DFT results

| crystal | case | functional | remark | A_iso(¹³C) [MHz] | dipolar ¹³C hyperfine coupling constant T (A∥ = a_iso + 2T) [MHz] | net unpaired spin inside the atomic Voronoi polyhedron [electrons] | s contribution to the site's PAW-sphere spin magnetisation [electrons] | atomic p spin population ρp (PAW sphere) [electrons] |
|---|---|---|---|---|---|---|---|---|
| 4H-SiC | V_Si-V_C complex, 4H polytype, charge 0, spin 1, on the hexagonal site of Si and the quasi-cubic site of C, about Cs symmetry, nucleus: C with 3 Si at 1.83 Å, with the most spin, mean of 3 alike | HSE06 hybrid DFT | the ground state is unsure | 68.5 | 23.0 | 0.532 | 0.028 | 0.264 |
| cubic diamond (C) | V_C defect, charge -1, spin 3/2, about Td symmetry, nucleus: C with 4 C at 1.54 to 1.55 Å, 2.44 Å from the atom with the most spin, mean of 12 alike | HSE06 hybrid DFT | - | 10.6 | 1.44 | 0.032 | 0.005 | 0.020 |